Computed values

r2SCAN+rVV10 gives Sn4Se3S2 (space group C2/m) a resistivity–mean free path product along the worst axis of 48.5 ×10⁻¹⁶ Ω m².
r2SCAN+rVV10 gives KLiIrBr6 (space group P-31c) a resistivity–mean free path product along the worst axis of 669 ×10⁻¹⁶ Ω m² and a degree of transport spin polarisation of -100 %.